First-principles data

According to vdW-DF3-opt2, ordered AuGaTe0.5Se1.5 (C2) has a formation energy from the elements of -0.2 eV atom⁻¹.
According to optB88-vdW, Al2GaAg2 (P-3m1) has a formation energy from the elements of 0.1 eV atom⁻¹.
According to PBEsol, NaTlFe2Te4 (C2) has a formation energy from the elements of -0.2 eV atom⁻¹.
At the MACE-MPA-0 (machine-learned potential) level, Zn2CuMg (Cmmm) shows a formation energy from the elements of -0.1 eV atom⁻¹.